r²SCAN+rVV10 predicts that CdZnSe₂ (cadmium zinc selenide) (Cm, No. 8) has an average on-site force constant of Cd of 95 N/m, an average on-site force constant of Zn of 96 N/m and an average on-site force constant of Se of 130 N/m.

DFT-r2SCAN gives chalcopyrite AgGaS₂ a root mean square displacement (RMSD) of sulfur atoms along a single axis at 0 K of 5.2 pm, a root mean square displacement (RMSD) of sulfur atoms along a single axis at 300 K of 11.3 pm, a root mean square displacement (RMSD) of gallium atoms along a single axis at 0 K of 4.4 pm, a root mean square displacement (RMSD) of gallium atoms along a single axis at 300 K of 10.4 pm, a root mean square displacement (RMSD) of silver atoms along a single axis at 0 K of 5.5 pm and a root mean square displacement (RMSD) of silver atoms along a single axis at 300 K of 17.1 pm.